| Crystal | Symmetry | System | Method | Result |
|---|---|---|---|---|
| HgZnSeTe | Pmn2₁ | -1% uniaxial deformation along [100] | DFT-r2SCAN | density of states within about 0.2 eV of the Fermi energy 0.017 states/eV per atom; energy difference ΔE with respect to the unstrained lattice 0.447 meV per atom; uniaxial stress (+ tensile, − compressive) -0.479 GPa |
| zirconium tungsten titanium carbide (Zr₂W₃TiC₆) | P4mm | lattice parameters set to Ta₂W₃TiC₆ values | DFT-r2SCAN | density of states within about 0.4 eV of the Fermi energy 0.338 states/eV per atom |
| La₂S₂Te | I4/mmm | - | DFT-PBEsol | average volume per atom 29.0 Å³ per atom |
| Cd3Mg2Se4Te | Imm2 | - | SevenNet-l3i5+D3(BJ) (machine-learned potential) | average volume per atom 28.6 Å³ per atom |
| Ge2Sn3S2Se8 | P3m1 | - | HSE06+D3 | average volume per atom 24.5 Å³ per atom |
| RuCu₃Al₆ intermetallic | P3m1 | - | AM05 | density of states within about 0.2 eV of the Fermi energy 0.205 states/eV per atom |
| Cd6MgZnS6Se2 | Fmm2 | +2.4% biaxial strain in the (010) plane | DFT-r2SCAN | lattice parameter along the a axis 8.476 Å; cell length b 8.094 Å; unit cell dimension c 23.98 Å; density ρ 4.500 g cm⁻³; avg. NN distance r_NN 2.516 Å; shortest Zn–neighbor distance in the first coordination shell 2.374 Å |
| tantalum vanadium nitride (Ta₃V₃N₁₀) | Amm2 | +1% equibiaxial strain in (001), other strain components zero | DFT-HSE06 | theoretical VBM–CBM gap 1.42 eV |